First-principles data

At the HSE level, a (101)-oriented L10 RhV surface (thickness t = 4.3 Å) shows a calculated energy gap of 0.0 eV.
At the SG4 level, tetragonal BeGeMgP4Pb (space group I-4) shows a B0 of 71 GPa.
At the GGA-PBEsol level, tetragonal Ga2Ir2La (space group I4/mmm) shows a mean density of states in a window of roughly ±0.4 eV centred on EF of 0.471 states/eV per atom.
At the optB86b-vdW level, monoclinic ordered RuSi0.5Ge0.5 (space group P2_1) (remark: doubtful: it includes the strain energy of another functional's geometry) shows a mixing energy relative to RuSi and RuGe in the P213 structure of 15.28 meV per atom.
According to r²SCAN, tetragonal AlCuRh14 (space group P4/mmm) has a length of lattice vector a of 5.364 Å and a cell length c of 7.570 Å.
According to GGA-PBEsol, orthorhombic Ni2Pt4TaV (space group C222) has a magnetization M of 0.0 Bohr magnetons per atom.
According to GGA-PBEsol, a neutral hydrogen interstitial (H_i) in monoclinic Al3In2P4Sb (space group Cm) (30-site supercell, all Δμ = 0 relative to the elemental phases) has an E_form of 1.6 eV.
At the HSE level, the (11-20) surface of BaGeAs (space group P-6m2) (13.7 Å film) shows a mean density of states in a window of roughly ±0.2 eV centred on EF of 0.198 states/eV per atom.
At the HSE level, tetragonal CaGaPt2Sn (space group P4/nmm) shows a mean density of states in a window of roughly ±0.2 eV centred on EF of 0.466 states/eV per atom.
According to vdW-DF-cx, a (001)-oriented orthorhombic CaLa2Zn surface (space group Immm) (thickness t = 12.3 Å) has a mean density of states in a window of roughly ±0.2 eV centred on EF of 1.380 states/eV per atom.
At the HSE level, a (100)-oriented tetragonal CoCrRh2 surface (space group I4/mmm) (thickness t = 5.6 Å) shows a workfunction of 4.5 eV.
According to HSE, tetragonal HfMn4Nb5Ru2 (space group I4mm) (well-separated dopants) (remark: doubtful: it includes the strain energy of another functional's geometry) has a binding energy Eb of the defect pair (negative for attraction) of -0.155 eV.
According to r²SCAN, monoclinic ordered Zn0.5Cd0.5O2 (space group P2_1/c) has a direction-averaged hole mass mh (harmonic mean) of 1.167 m₀.
According to LDA, tin on the palladium site (SnPd) in cubic Al2Pd (space group Fm-3m) (1 of 16 replaced) (remark: doubtful) has a mean density of states in a window of roughly ±0.4 eV centred on EF of 0.345 states/eV per atom.
At the r²SCAN level, hexagonal GeLa3RhSnZn3 (space group P-6) shows a ρ_calc of 7.273 g/cm3, a mean nearest-neighbour (NN) spacing of 2.780 Å, a length of lattice vector a of 7.163 Å, a cell length c of 4.662 Å, a mean separation ⟨d⟩ between tin and its 9 closest neighbors of 3.141 Å and a mean separation ⟨d⟩ between germanium and its 9 closest neighbors of 3.078 Å.
At the LDA level, cadmium on the scandium site (CdSc) in monoclinic GaIn2N4Sc (space group Cm) (1 of 4 replaced) (remark: doubtful: it includes the strain energy of another functional's geometry) shows an energy of substitution of 6.1 eV.
At the GGA-PBEsol level, rhombohedral AlCoF6 (space group R-3) shows a B0 of 33 GPa.
At the GGA-PBEsol level, a (110) film of ScIrGa2 (about 8 Å thick (on the ordered crystal's own axes), with Hf for the outermost Sc) shows a workfunction of 3.8 eV.
At the r²SCAN level, the (010) surface of In3Ga2Te5 (space group C2/m) (8.5 Å film) shows a surface energy per unit area of 0.2 J/m2.
According to r²SCAN, the (110) surface of AgCu2Al (space group P4mm) (10.9 Å film) has a mean nearest-neighbour (NN) spacing of 2.520 Å, a film thickness t from the outermost nuclear positions of 8.664 Å and a minimum distance between any two atoms of 2.449 Å.
According to HSE, Ru substituting for Nb (6-fold site) in Ba5Nb4O15 (space group P-3m1) (1 in 4) (remark: doubtful: it includes the strain energy of another functional's geometry) has an energy of substitution of 7.0 eV.
At the LDA level, monoclinic GeSiTi (space group Pm) (remark: doubtful: it includes the strain energy of another functional's geometry) shows a mixing energy relative to TiSi2 and TiGe2 in the Cmcm structure of 23.86 meV per atom.
At the r²SCAN level, monoclinic C2NbTi5 (space group Pm) shows a mean density of states in a window of roughly ±0.4 eV centred on EF of 0.747 states/eV per atom and a mixing energy relative to Nb3C and Ti3C in the Pmmn structure of 3.235 meV per atom.
According to MACE-MPA-0 (machine-learned potential), manganese on the molybdenum site (MnMo) (next to 2 Mo and 6 Ta) in trigonal Mo2Ta (space group P-3m1) (1 of 24 replaced) has an energy of substitution of 0.2 eV.
According to r²SCAN, a (10-10)-oriented delafossite AgAlO2 surface (space group R-3m) (thickness t = 5.0 Å) has a workfunction of 4.9 eV.
According to LDA, a (110)-oriented cubic IrRhSiZn surface (space group F-43m) (thickness t = 10.4 Å) (remark: doubtful: it includes the strain energy of another functional's geometry) has a surface energy per unit area of 1.9 J/m2.
According to BEEF-vdW, a sheet of HPbOI (space group C2/m) (2 layers) has an ionization energy of 5.9 eV.
According to HSE, hexagonal C2MoSiTi2 (space group P-6m2) has a mean density of states in a window of roughly ±0.4 eV centred on EF of 0.325 states/eV per atom.
At the r²SCAN-L level, a neutral tellurium interstitial (Te_i) in trigonal Se2TaTe2Zr (space group P-3m1) (24-site supercell, all Δμ = 0 relative to the elemental phases) (remark: doubtful: it includes the strain energy of another functional's geometry) shows an E_form of 2.7 eV.
At the GGA-PBEsol level, a (10-10)-oriented trigonal HgPo surface (space group P3_121) (thickness t = 9.3 Å) shows a surface energy per unit area of 0.4 J/m2.
According to r²SCAN+D3(BJ), indium on the platinum site (InPt) (site 2 of 2) in trigonal Pt2S5SeTi (space group P3m1) (7.14% In doping) has a length of lattice vector a of 3.536 Å, a cell length c of 16.15 Å, an average distance from the dopant site to its 6 nearest neighbors of 2.568 Å and a relative change in volume per atom of 0.070 %.
According to r²SCAN+D4, InAl3P2Sb2 (space group Cmm2) has a calculated widest DOS gap near the Fermi level EF of 0.855 eV and a calculated E_gap (HOMO-LUMO) of 0.855 eV.